r2SCAN gives rosiaite-type CaSb2O6 an effective hole mass parallel to the ab plane of 8.6 m0 and an effective mass of holes in the c direction of 2.5 m0.

r2SCAN gives the magnesium indium iridium oxide Mg2InIrO6 [R3, No. 146] an effective hole mass parallel to the ab plane of 9.3 m0 and an effective mass of holes in the c direction of 5.5 m0.

r2SCAN+U gives the lithium nickel cobalt oxide Li5Ni3Co2O10 [P-1, No. 2] a m*_h (14° off [01−1]) of 4.0 m0, a m*_h (23° off [111]) of 7.6 m0 and a m*_h (18° off [1−1−1]) of 12 m0.

r2SCAN+U predicts that the barium iron tantalum oxide Ba4FeTaO8 [Cmmm, No. 65] has an effective mass of holes in the c direction of 8.8 m0, a hole effective mass along a of 9.6 m0 and a m_h* (∥ b) of 38 m0.

r2SCAN predicts that ordered CuAlSe0.5S1.5 [C2, No. 5] has an effective mass of holes at 28° to the ab-plane normal of 0.64 m0, a m_h* (∥ b) of 1.6 m0 and a hole eff. mass (28° from a) of 2.8 m0.

r2SCAN+rVV10 predicts that C13H14BrN3O2 [P-1, No. 2] has a m*_h (7° off [1−10]) of 3.5 m0, a m*_h (19° off [110]) of 14 m0 and a m*_h (15° off [111]) of 20 m0.

r2SCAN+rVV10 predicts that Rb2La2CeS6 [C2/m] has a m_h* (∥ b) of 1.5 m0, a hole eff. mass (4° from a) of 1.7 m0 and an effective mass of holes at 4° to the ab-plane normal of 6.4 m0.

r2SCAN gives Li2HgSiO4 [I-42m, No. 121] an effective hole mass parallel to the ab plane of 1.1 m0 and an effective mass of holes in the c direction of 5.7 m0.